{"formula": "Zr14Al3Ca2N19", "sg": "R3m", "xc": "r²SCAN, for the best-conducting or the mean polarisation", "remark": "above a zero of ε1 at 0.38 eV that is too damped to count", "lowest plasmon energy ħω_p (highest-conductivity or averaged polarization) [eV]": 14.96}
{"formula": "Y3N2F2", "sg": "Cmcm", "xc": "r²SCAN+D4, for the best-conducting or the mean polarisation", "remark": "above a zero of ε1 at 1.29 eV that is too damped to count", "lowest plasmon energy ħω_p (highest-conductivity or averaged polarization) [eV]": 11.61}
{"formula": "Y5Ge13", "sg": "Cmme", "case": "wavelength: 633, thickness: 10", "xc": "r²SCAN, for the best-conducting or the mean polarisation", "lowest plasmon energy ħω_p (highest-conductivity or averaged polarization) [eV]": 15.90}
{"formula": "W6AlO15F6", "sg": "R-3", "xc": "r²SCAN, for the best-conducting or the mean polarisation", "lowest plasmon energy ħω_p (highest-conductivity or averaged polarization) [eV]": 2.16}
{"formula": "Zr3C2Cl2", "sg": "P63mc", "xc": "r²SCAN, for the best-conducting or the mean polarisation", "remark": "above a zero of ε1 at 1.78 eV that is too damped to count", "lowest plasmon energy ħω_p (highest-conductivity or averaged polarization) [eV]": 11.85}
{"formula": "In3O4", "sg": "Fd-3m", "xc": "r²SCAN, for the best-conducting or the mean polarisation", "lowest plasmon energy ħω_p (highest-conductivity or averaged polarization) [eV]": 2.06}
{"formula": "Li4MgZn12Ga12", "sg": "I-43m", "xc": "r²SCAN, for the best-conducting or the mean polarisation", "lowest plasmon energy ħω_p (highest-conductivity or averaged polarization) [eV]": 13.23}
{"formula": "Hf3CaS6", "sg": "C2/m", "xc": "r²SCAN+rVV10, for the best-conducting or the mean polarisation", "lowest plasmon energy ħω_p (highest-conductivity or averaged polarization) [eV]": 1.69}
{"formula": "ZrSc2N3", "sg": "Immm", "xc": "r²SCAN+rVV10, for the best-conducting or the mean polarisation", "lowest plasmon energy ħω_p (highest-conductivity or averaged polarization) [eV]": 2.05}
{"formula": "rock-salt PaC", "xc": "r²SCAN+rVV10, for the best-conducting or the mean polarisation", "remark": "above a zero of ε1 at 1.11 eV that is too damped to count", "lowest plasmon energy ħω_p (highest-conductivity or averaged polarization) [eV]": 5.46}
{"formula": "TiHf2Sc2MgN6", "sg": "C2/m", "xc": "r²SCAN, for the best-conducting or the mean polarisation", "lowest plasmon energy ħω_p (highest-conductivity or averaged polarization) [eV]": 1.84}
{"formula": "Ti4ON4", "sg": "I4/m", "xc": "r²SCAN, for the best-conducting or the mean polarisation", "remark": "above a zero of ε1 at 2.09 eV that is too damped to count", "lowest plasmon energy ħω_p (highest-conductivity or averaged polarization) [eV]": 12.98}